Simulation summary

We ran PET-OMAD-S (machine-learned potential) on Nb2WMo4 (Fmm2) (+2.4% uniaxial strain along [010]) and found that its ΔE vs. the undeformed cell is 5.265 meV per atom and its σ (uniaxial, tension positive) is 4.511 GPa.
When InAlS3 (R3c) (+2% biaxial strain in the (0001) plane) is calculated with WC, the ΔE vs. the undeformed cell is 8.500 meV per atom and the average of the two in-plane principal stresses (tension taken as positive) is 3.504 GPa.
When wurtzite-stannite MgCu₂SiS₄ ((100) in-plane biaxial strain of +1.5%) is calculated with MACE-MPA-0+D3(BJ) (machine-learned potential), the ΔE vs. the undeformed cell is 2.781 meV per atom and the average of the two in-plane principal stresses (tension taken as positive) is 1.608 GPa.
When Hf₂OCl₅ (#139) ((001) plane strained biaxially by +2%, remaining dimensions unchanged) is calculated with PET-OMat-S (machine-learned potential), the ΔE vs. the undeformed cell is 9.422 meV per atom and the average of the two in-plane principal stresses (tension taken as positive) is 2.541 GPa.
We ran DFT (r2SCAN) on Mo₂Cr₃C₂ (#12) (uniaxial [100] strain of +2.4%, laterally clamped) and found that its ΔE vs. the undeformed cell is 8.189 meV per atom and its σ (uniaxial, tension positive) is 10.34 GPa.
We ran SevenNet-0 (machine-learned potential) on La₃LuSc₂O₉ (#156) ((0001) in-plane biaxial strain of -1%) and found that its ΔE vs. the undeformed cell is 1.986 meV per atom and its average of the two in-plane principal stresses (tension taken as positive) is -2.273 GPa.
When spinel CuRh₂Se₄ ((100) plane strained biaxially by -2.25%, remaining dimensions unchanged) is calculated with MACE-MPA-0 (machine-learned potential), the ΔE vs. the undeformed cell is 13.71 meV per atom and the average of the two in-plane principal stresses (tension taken as positive) is -5.099 GPa.
When BaSrMg2In6 (C222) (-4.5% biaxial strain in the (001) plane) is calculated with PET-OMat-S (machine-learned potential), the ΔE vs. the undeformed cell is 27.36 meV per atom and the average of the two in-plane principal stresses (tension taken as positive) is -3.390 GPa.
When Sc₄C₂SbAs (#187) ((11-20) in-plane biaxial strain of +0.5%) is calculated with PET-MAD-S 1.6 (machine-learned potential), the ΔE vs. the undeformed cell is 0.495 meV per atom and the average of the two in-plane principal stresses (tension taken as positive) is 0.888 GPa.
We ran DFT (PBEsol) on SrCa₄Ag₅ (#123) ((001) plane strained biaxially by +1%, remaining dimensions unchanged) and found that its ΔE vs. the undeformed cell is 1.479 meV per atom and its average of the two in-plane principal stresses (tension taken as positive) is 0.927 GPa.
We ran PET-OMAD-S (machine-learned potential) on cubic KNbO₃ (ε_[001] = +1%, uniaxial) and found that its ΔE vs. the undeformed cell is 1.407 meV per atom and its σ (uniaxial, tension positive) is 3.512 GPa.
We ran MACE-MPA-0 (machine-learned potential) on Co₂Ni₂Cu₃ (#44) (ε_[001] = -0.5%, uniaxial) and found that its ΔE vs. the undeformed cell is 0.198 meV per atom and its σ (uniaxial, tension positive) is -1.131 GPa.
When V4Cr (R-3m) (-1% uniaxial strain along [0001]) is calculated with MACE-MPA-0 (machine-learned potential), the ΔE vs. the undeformed cell is 0.471 meV per atom and the σ (uniaxial, tension positive) is -1.185 GPa.
When AgAlO2 (P63/mmc) (+3.6% shear strain between [11-20] and [1-100]) is calculated with PET-OMat-S (machine-learned potential), the ΔE vs. the undeformed cell is 4.726 meV per atom and the τ_shear is 3.683 GPa.
We ran vdW-DF2 on Hg₃ZnS₂Te₂ (#156) ((0001) in-plane biaxial strain of +2.4%) and found that its ΔE vs. the undeformed cell is 7.791 meV per atom and its average of the two in-plane principal stresses (tension taken as positive) is 1.541 GPa.
We ran PET-OMAD-S (machine-learned potential) on Ag₂Ta₂Se₅S (#8) (ε_[010] = +1%, uniaxial) and found that its ΔE vs. the undeformed cell is 0.711 meV per atom and its σ (uniaxial, tension positive) is 1.106 GPa.
We ran PET-OMat-S (machine-learned potential) on In₅GaAl₂Sb₈ (#8) ((001) plane strained biaxially by +3%, remaining dimensions unchanged) and found that its ΔE vs. the undeformed cell is 11.82 meV per atom and its average of the two in-plane principal stresses (tension taken as positive) is 2.477 GPa.
When MgCd₃Se₃Te (#25) ((001) in-plane biaxial strain of -1%) is calculated with DFT (r2SCAN), the ΔE vs. the undeformed cell is 2.034 meV per atom and the average of the two in-plane principal stresses (tension taken as positive) is -1.213 GPa.
When Ni₂AgCu₅ (#12) ((010) in-plane biaxial strain of +1%) is calculated with DFT (r2SCAN) (remark: doubtful), the ΔE vs. the undeformed cell is 1.945 meV per atom and the average of the two in-plane principal stresses (tension taken as positive) is 2.634 GPa.
When TiV₂W (#71) ((100) in-plane biaxial strain of -1%) is calculated with MACE-MPA-0 (machine-learned potential), the ΔE vs. the undeformed cell is 2.439 meV per atom and the average of the two in-plane principal stresses (tension taken as positive) is -2.639 GPa.
We ran rigid-ion Morse (force field) on 2H-CuAlO₂ (ε_[11-20] = +0.8%, uniaxial) and found that its ΔE vs. the undeformed cell is 0.466 meV per atom and its σ (uniaxial, tension positive) is 1.907 GPa.
When Ge₃Si₃C₂ (#25) (ε_[001] = -2.4%, uniaxial) is calculated with CHGNet 0.3.0 (machine-learned potential) (remark: doubtful: it relaxed to a cell whose proportions differ from the given one's by over 8%), the ΔE vs. the undeformed cell is 2.254 meV per atom and the σ (uniaxial, tension positive) is -1.773 GPa.
We ran MACE-MPA-0 (machine-learned potential) on Na₅CuN₂ (#139) (ε_[001] = +1%, uniaxial) and found that its ΔE vs. the undeformed cell is 0.616 meV per atom and its σ (uniaxial, tension positive) is 0.821 GPa.
We ran MACE-MPA-0+D3(BJ) (machine-learned potential) on KSbI₄ (#12) ((100) in-plane biaxial strain of -0.75%) and found that its ΔE vs. the undeformed cell is 0.341 meV per atom and its average of the two in-plane principal stresses (tension taken as positive) is -0.173 GPa.
We ran DFT (r2SCAN) on Pd₃Si₄ (#12) ((001) in-plane biaxial strain of +1%) (remark: doubtful) and found that its ΔE vs. the undeformed cell is 1.462 meV per atom.
We ran DFT (PBEsol) on Ba₃SSe₂ (#164) ((11-20) in-plane biaxial strain of -1%) and found that its ΔE vs. the undeformed cell is 1.871 meV per atom and its average of the two in-plane principal stresses (tension taken as positive) is -0.820 GPa.
When KRb₃Li₄Te₄ (#107) ((001) plane strained biaxially by -1.5%, remaining dimensions unchanged) is calculated with DFT (PBEsol), the ΔE vs. the undeformed cell is 2.116 meV per atom and the average of the two in-plane principal stresses (tension taken as positive) is -0.766 GPa.
When C₁₀H₁₈Br₂N₄S₂Sn (#2) (ε_[010] = -2.4%, uniaxial) is calculated with PET-MAD-S 1.6+D3(BJ) (machine-learned potential) (remark: doubtful: the cells may differ in a second way, such as a distortion that only some of them made, so their differences needn't come from the stated change), the ΔE vs. the undeformed cell is 0.136 meV per atom.
We ran PET-OMat-S (machine-learned potential) on Ti₃MnPd₄ (#123) ((001) in-plane biaxial strain of -1.6%) and found that its ΔE vs. the undeformed cell is 2.851 meV per atom and its average of the two in-plane principal stresses (tension taken as positive) is -1.796 GPa.
When Pb6SSe4Te (P3m1) (+2.4% biaxial strain in the (0001) plane, other dimensions held) is calculated with DFT (r2SCAN), the ΔE vs. the undeformed cell is 11.33 meV per atom and the average of the two in-plane principal stresses (tension taken as positive) is 2.456 GPa.
When Mn₅FePt₂Ni₈ (#2) ((001) in-plane biaxial strain of -2%) is calculated with DFT (PBEsol) (remark: doubtful), the ΔE vs. the undeformed cell is 10.81 meV per atom.
We ran MACE-MPA-0 (machine-learned potential) on thortveitite-type In₂Si₂O₇ (ε_[001] = +1%, uniaxial) and found that its ΔE vs. the undeformed cell is 0.490 meV per atom and its σ (uniaxial, tension positive) is 1.277 GPa.